First-principles data

| crystal | method | remark | result |
|---|---|---|---|
| R-3m Y2C(0001) on P63/mmc Be(0001) | r2SCAN+rVV10 | - | work of separation 3.17 J/m²; shortest distance across 2.73 Å; contact potential -1.48 eV |
| Y$_{2}$C (0001) on a 1T'-MoTe$_{2}$ (001) substrate | r2SCAN+rVV10 | - | work of separation 2.29 J/m²; shortest distance across 3.00 Å; contact potential -0.713 eV |
| TiSi$_{2}$ (001) (Cmcm) on a BaZnO$_{2}$ (10$\bar{1}$0) substrate | r2SCAN+rVV10 | this method failed a lab check: work of separation | work of separation 2.15 J/m² |
| SrTiO$_{3}$ (100) on a GaAs (100) substrate, coincidence cell 2 | r2SCAN+rVV10 | - | work of separation 1.32 J/m²; shortest distance across 1.87 Å; interface dipole -0.426 eV |